Simulation summary

Compound & Case & Functional & Remark & log₁₀ of the net reaction rate per surface site (s⁻¹) at 150 °C, side reactions ignored & log₁₀ of the net reaction rate per surface site (s⁻¹) at 250 °C, side reactions ignored & log₁₀ of the net reaction rate per surface site (s⁻¹) at 350 °C, side reactions ignored \\
\hline
methylated amorphous SiO2 (a model of SiOCH), with 2.8 Si-CH3 and 1.4 OH per nm² & reaction [CHO2]* + Ru(EtCp)2 → EtCp* + [CHO2]Ru(EtCp) (Ru(EtCp)2 = bis(ethylcyclopentadienyl)ruthenium) at a full inhibitor layer of HCOOH (bound by HCOOH + OH* → CHO2* + H2O; 1.4 per nm²), less one molecule per cell,, 1.45 nm² cell, gas at 10 Pa & transition-state theory on r²SCAN+rVV10 & not checked against measurements; from a constrained structure, not a true saddle; one patch of a glass that a learned potential made; the slab may have a lower form; with estimated vibrations & -35.6 & -29.1 & -24.6 \\